HSE06 hybrid DFT gives a substitutional Au impurity at the Mo site in 2H-moly disulfide [P63/mmc] (with the pure elements as reservoirs) (remark: a hybrid suits this metal reservoir poorly; not checked against measurements) a most stable charge with Fermi level in mid gap of 0.00 e.